Within HISS, a trivalent carbon defect bonded to three silicon atoms near the interface of SiO2 on the polar faces of 4H-SiC (0.8 Å into the 4H-SiC from interface 2, the C face, (000-1), of 4H-SiC against SiO2, total charge 0, reaction: C-H + H′2 → C-H′ + HH′) (remark: one path at one site in one model; the same calculation in HSE06 missed its lab check) is found to have a forward activation energy of 3.53 eV, an activation energy of the reverse reaction of 3.53 eV and an EFS − EIS of 0.00 eV.
Within r2SCAN+rVV10, an interfacial Si dangling bond (O₂Si back-bonds) at the Si(110)/SiO2 interface (1.4 Å into the amorphous SiO2 from interface 1, total charge 0, reaction: Si• + HF → Si-F + H) (remark: one path at one site in one model; the released atom ends up bonded, not free; more than one step, with one saddle converged; not checked against measurements) is found to have a forward activation energy of 0.17 eV and an activation energy of the reverse reaction of 1.35 eV.
an N vacancy near the interface of Si3N4 on the polar faces of GaN (1.4 Å into the GaN from interface 1, the Ga face, (0001), of GaN against Si3N4, total charge +1, reaction: the N vacancy + H2 → 2 H on its cations) was studied in DFT-r2SCAN (remark: one path at one site in one model; the start is hardly a minimum; not checked against measurements), where its forward activation energy equals 0.01 eV and its EFS − EIS equals -1.97 eV.
Within DFT-HSE06, an O vacancy near the interface of amorphous SiO2 on amorphous InGaZnO4 (5.5 Å into the amorphous SiO2 from interface 1, total charge 0, reaction: Si-Si + H2 → Si-H + H-Si) (remark: one path at one site in one model; may include a change elsewhere in the stack; not checked against measurements) is found to have a forward activation energy of 2.32 eV, an activation energy of the reverse reaction of 2.62 eV and an EFS − EIS of -0.30 eV.
an O vacancy near the interface of Al2O3 on cation-terminated In0.5Ga0.5As(001) (2.0 Å into the amorphous Al2O3 from interface 1, the upper cation-terminated (001) face of In0.5Ga0.5As against Al2O3, total charge +1, reaction: H in the O vacancy → the vacancy + H on a nearby anion) was studied in DFT-HSE06 (remark: one path at one site in one model; the reactants have a lower arrangement; not checked against measurements), where its forward activation energy equals 0.65 eV.